Calculated properties

| Formula | Symmetry | Case | Theory | Result | experiment |
|---|---|---|---|---|---|
| VBr2 | P-3m1 | double counting: following, kelvin: 600 | PBEsol+DMFT at 600 K, paramagnetic | DMFT long-time local moment along one axis in the paramagnetic state, maximum over sites 3.0 Bohr magnetons; largest DMFT instantaneous on-site magnetic moment (z component) 3.08 Bohr magnetons | - |
| IrCu₃Al₄ | Im3̄m | - | DFT-r2SCAN | average volume per atom 13.1 Å^3/atom | - |
| AgAu₂I₃ | Cmc2₁ | - | r2SCAN+rVV10 | magnetic moment 0.00 Bohr magnetons per atom | - |
| Ca(N₃)₂ | Fd3̄m | - | DFT-r2SCAN | formation energy -0.06 eV per atom | Ca(N3)2 (Fddd): formation enthalpy 14.6 kJ/mol |
| Cs₂BiIO₆ | Fm3̄m | - | r2SCAN+rVV10 | ρ 7.31 g/cm3; energy relative to the most stable decomposition products 78 meV atom⁻¹; E_coh per atom 3.41 eV per atom | - |
| Li2CuTaSe4 | I222 | - | vdW-DF-cx | ρ 5.22 g/cm3; energy relative to the most stable decomposition products 71 meV atom⁻¹ | - |
| LaZnPb | P63/mmc | - | DFT-r2SCAN | magnetic moment 0.00 Bohr magnetons per atom | - |
| Ca₂CoFeO₆ | I4/m | - | r2SCAN+U | ρ 4.52 g/cm3; energy relative to the most stable decomposition products 66 meV atom⁻¹; density of states at the Fermi level 0.04 per eV per atom | - |